Q: What does optB88-vdW give for Cr₃CoTe₄Br₄ in P1, No. 1 (remark: doubtful: it includes the strain energy of another functional's geometry)?
A: The ΔE_mix vs. C2/m CoTeBr and C2/m CrTeBr is 18.42 meV per atom.